Simulation summary

Compound	Method	Relative energy (starting structure = 0) [eV]
Si: the Si(001) surface with 1 Sb, 1 Si and 3 H added, structure 8f566d	DFT (r2SCAN)	-2.29